First-principles data

At the RPBE on rescaled r2SCAN geometries level, a freestanding 1.24-nm-thick (111)-oriented thin film of cubic nickel disilicide (NiSi₂) [Fm3̄m] (12 atomic layers, Si termination top and bottom, bulk-truncated d12(Si–Ni) = 0.78 Å, ordered Cl adatoms (8 nm⁻²) on the top face only) shows an electronic density of states D(EF) per atom of the conducting material of 0.286 states/(eV atom).
At the detailed balance with unit sticking on RPBE//rev-vdW-DF2 level, MoCl₃ adsorbed on the Mo(111) surface (remark: the same calculation in rev-vdW-DF2 missed its lab check on binding energies; some starts fell apart, so it may be short-lived) shows a log10(k_des/s⁻¹) at 200 °C of -40.9, a log10(k_des/s⁻¹) at 300 °C of -30.6 and a log10(k_des/s⁻¹) at 400 °C of -23.4.
At the r2SCAN + T-matrix and Boltzmann transport level, the arsenic monovacancy (V_As) in cubic boron monoarsenide [F4̄3m] (charge state +1, free-carrier scattering neglected, defect concentration 1 × 10²⁰ cm⁻³) (remark: this method missed its lab check on dopants that give free carriers; a lower structure may have been missed; this charge state may not be the stable one) shows a mean defect scattering rate of 1.5 THz phonons of 1.4 ns⁻¹, a mean defect scattering rate of 2 THz phonons of 4.5 ns⁻¹, a mean defect scattering rate of 3 THz phonons of 27 ns⁻¹, a mean defect scattering rate of 4 THz phonons of 92 ns⁻¹, a mean defect scattering rate of 6 THz phonons of 98 ns⁻¹ and a mean defect scattering rate of 8 THz phonons of 95 ns⁻¹.
At the HSE06 on r2SCAN geometries level, an O atom (bonded to 2 In and 1 Ga; 3.87 Å from the defect) at an O vacancy (charge +2; the missing O was bonded to 4 In; nearest metals In at 2.2 Å, In at 2.2 Å, In at 2.7 Å, In at 3.4 Å and In at 3.7 Å) in a-InGaZnO (In:Ga:Zn = 4:1:1) (remark: such values missed their lab check; a learned potential made the glass; includes a lasting rearrangement of the glass) shows a NQCC C_Q for ¹⁷O of 4.32 MHz.
At the r2SCAN+rVV10 level, the etch step *WOCl2 + *Cl → WOCl3(g) (the W is an adatom, and takes Cl from the terrace) on W(110) with a terrace Cl coverage of 0.9 nm⁻² (cell area 1.13 nm²) (remark: the open-shell product is less sure) shows a ΔZPE for the step to the separated products of -0.03 eV.
According to r2SCAN on HSE06 geometries, Ga_Zn-Zn_Ga in monoclinic indium gallium zinc oxide (InGaZnO₄) [P2/m] (Ga and Zn ordered in rows, charge +1, spin 1/2, about C1 symmetry, nucleus: O with 1 Ga at 1.95 Å and 2 Zn at 2.04 to 2.07 Å, with the most spin) has an oxygen-17 quadrupole coupling constant (QCC) of -6.41 MHz and a site spin magnetisation (Voronoi-cell integration) of 0.498 electrons.
At the r2SCAN+rVV10 level, 5-atom gold nucleus on α-cristobalite SiO₂(101) bearing 4.9 single (non-geminal) silanols per nm² (adsorption only, no surface reaction) (remark: this method missed its lab check) shows an energy of the heaped or upright form less the flat-lying form of -0.10 eV.
According to r2SCAN meta-GGA, wurtzite AlN with 25% Zn and 8.33% W on the cation sublattice (relaxed lattice parameters and positions (zero stress), one Al₃₂Zn₁₂W₄N₄₈ SQS, no configurational averaging) (remark: the gap is narrow, which makes responses unsure) has a piezoelectrically stiffened longitudinal sound velocity along the c axis of 8.22 km/s.
According to rev-vdW-DF2, adsorbed SiH₃N(CH₃)₂ on the Si-terminated (011) surface of MnP-type RhSi (axis convention b < a < c) (remark: this method missed its lab check on binding energies; some starts fell apart, so it may be short-lived) has a harmonic Gibbs free energy of adsorption at 10 Pa and 200 °C of -0.33 eV, a harmonic Gibbs free energy of adsorption at 10 Pa and 300 °C of -0.04 eV and a harmonic Gibbs free energy of adsorption at 10 Pa and 400 °C of 0.25 eV.
At the DD-PBE0 level, F on O's site in amorphous In-Ga-Zn oxide (In:Ga:Zn = 1:3:2) (at an O site originally bonded to Ga at 1.82 Å, Ga at 1.88 Å, Zn at 1.94 Å, Fermi level at the conduction band minimum, against ½F2 and ½O2) (remark: a learned potential made the glass; not checked against measurements; one site in one model; the ion has left its site, so it's more like an interstitial near a neutral vacancy) shows a defect formation energy, q = -1 of -0.16 eV.
At the binary-encounter-Bethe (BEB) theory on Hartree-Fock orbitals with an ωB97M-V threshold level, gaseous Hf(NHMe)4 (name: tetrakis(methylamido)hafnium) (remark: not checked against measurements; Hartree-Fock's electronic state may differ from DFT's) shows a maximum total EI cross section of 25.7 Å² and an electron energy E_max at peak ionization cross section of 75 eV.
At the HSE06 on r2SCAN+rVV10 geometries level, Pca2₁ Hf₀.₅Zr₀.₅O₂ with 6.25% Ga on cation sites, compensated by vacancies on 1.56% of O sites (+3% biaxial strain relative to the polar phase's (111) plane, lowest-energy orientation for this phase, one Hf₁₅Zr₁₅Ga₂O₆₃ SQS cell) (remark: not checked against measurements; the best-oriented polar phase is strongly distorted) shows a ΔE relative to the m-phase film of 42.1 meV per formula unit.
At the ωB97X-D3(BJ) level, gaseous AlCl(NEt2) (name: chloro(diethylamido)aluminium) shows a Hirshfeld charge of the aluminum atom of 0.38 e, a Hirshfeld charge of the chlorine atom of -0.24 e, a Hirshfeld charge on the NEt2 ligand of -0.14 e, a Hirshfeld spin population on the Al atom of 0.78, a Hirshfeld spin population on the Cl atom of 0.10 and a Hirshfeld spin on the diethylamide ligand of 0.12.
According to harmonic transition-state theory on optB88-vdW//rev-vdW-DF2, *CHCH(CH)O + *O → *CHCH(C)O + *OH on Ir(211) (remark: the same calculation in rev-vdW-DF2 missed its lab check on barriers) has a log10 of the forward rate coefficient in s⁻¹ per surface site at 200 °C, for unit coverages of the reactants of -4.2, a log10 of the forward rate coefficient in s⁻¹ per surface site at 300 °C, for unit coverages of the reactants of -1.2, a log10 of the forward rate coefficient in s⁻¹ per surface site at 400 °C, for unit coverages of the reactants of 0.9 and a log10(k_rev/s⁻¹) at 300 °C, per site at unit coverages of 1.1.
According to CCSD(T)//ωB97X-D3(BJ), SiHFBrI → SiHFBr + I (gas phase) (remark: not checked against measurements) has a bond dissociation energy at 0 K of 3.18 eV.
According to harmonic transition-state theory on rev-vdW-DF2, the reaction Ru(dmbd)(CO)3* → Ru(dmbd)(CO)2* + CO* on Ru(0001) precovered with 5.0 O per nm² (1.59 nm² cell, dmbd: 2,3-dimethylbutadiene) (remark: this method missed its lab check on clean surfaces' barriers; may be too fast, as any rise to the separated fragments isn't counted) has a log10 of the rate constant of the forward reaction in s⁻¹ at 200 °C of 11.9, a log10 of the rate constant of the forward reaction in s⁻¹ at 300 °C of 12.1, a log10 of the rate constant of the forward reaction in s⁻¹ at 400 °C of 12.3 and a log10 of the reactive sticking probability at 300 °C, assuming no blocking by the layer of 0.0.